Calculated properties

Ga4MgP4S (R3m, No. 160); GGA-PBEsol; formation energy: -0.57 eV/atom
Al3InSc4N8 (R3m, No. 160); HSE06 hybrid DFT; formation energy: -1.42 eV/atom
AlAuTi (F-43m, No. 216); LAK; formation energy: -0.42 eV/atom
KC (Immm); DFT-LDA (remark: doubtful: it includes the strain energy of another functional's geometry); formation energy: 0.34 eV/atom
SnSiO4 (P2/c, No. 13); GGA-PBEsol; formation energy: -2.20 eV/atom
Zn2La3Si (Cmmm, No. 65); r2SCAN meta-GGA; formation energy: -0.44 eV/atom
TaInO4 (C2/m, No. 12); r2SCAN+D3(BJ) (remark: doubtful: it includes the strain energy of another functional's geometry); formation energy: -2.58 eV/atom
ZnCdMg2S4 (R3m, No. 160); GGA-PBEsol; formation energy: -1.01 eV/atom
Cs3RbNa2P2 (P3m1); SevenNet-l3i5 (machine-learned potential); formation energy: -0.24 eV/atom
ScRbSe2 (P-3m1, No. 164); RPA@r2SCAN; formation energy: -1.82 eV/atom
CuCdLa2Si2 (P-6m2, No. 187); SCAN; formation energy: -0.59 eV/atom
InNa3P2O8 (C2/m, No. 12); RPA@r2SCAN; formation energy: -2.39 eV/atom
Ga3InPAs3 (Amm2, No. 38); HSE06 hybrid DFT; formation energy: -0.40 eV/atom
Ca2RhAl3 (R-3m); rev-vdW-DF2; formation energy: -0.52 eV/atom
Si3GeO8 (Pmmm, No. 47); SevenNet-0 (machine-learned potential); formation energy: -2.37 eV/atom
Ag5MgSr (I-4m2, No. 119); DFT-LDA (remark: doubtful: it includes the strain energy of another functional's geometry); formation energy: -0.20 eV/atom